DFT results

When 4H-SiC (P63mc) with Al on 2.78% of the C sites (1.3×10²¹ cm⁻³) (periodic array of neutral dopants, site beside 4 Si (quasi-cubic), at the undoped r2SCAN lattice, site symmetry 3m, no spin-orbit coupling) is calculated with TASK on r2SCAN geometries (remark: not checked against measurements; another form is close in energy, and other methods may prefer it), the fraction of the conduction band edge state on aluminum is 1.5 % and the CBM exchange splitting ΔEex (minority − majority) is 0.034 eV.